First-principles data

MnPt2Se6 (C2/m), opposite spins on successive (010) layers / rev-vdW-DF2 / magnetic moment 0.00 μ_B/atom